{"compound": "Al2CoTi2", "space_group": "#107", "method": "vdW-DF3-opt2", "volume [Å^3/atom]": 14.4}
{"compound": "Rb2Pd3Se4", "space_group": "Fmmm", "method": "r2SCAN", "remark": "without LO-TO splitting", "highest-frequency Γ mode without LO–TO splitting [cm^-1]": 248}
{"compound": "Sr4As2ClBr", "space_group": "#10", "system": "+2% biaxial strain in the (100) plane, other dimensions held", "method": "WC", "calculated minimum direct energy gap [eV]": 1.212}
{"compound": "LuCuSi", "space_group": "P63mc", "system": "+3% biaxial strain in the (0001) plane, other dimensions held", "method": "LDA", "electronic DOS in a window of about ±0.2 eV centered on the Fermi energy [states/eV per atom]": 0.165, "E_strained − E_unstrained [meV per atom]": 26.11, "mean in-plane stress σ∥ (positive = tensile) [GPa]": 8.380}